Calculated properties

rock-salt zirconium carbide, +2.25% biaxial strain in the (001) plane, other dimensions held
functional: GGA-PBEsol
mean nearest-neighbour distance: 2.334 Å
minimum first-shell distance around C: 2.334 Å
distance from C to its farthest first-shell neighbor: 2.387 Å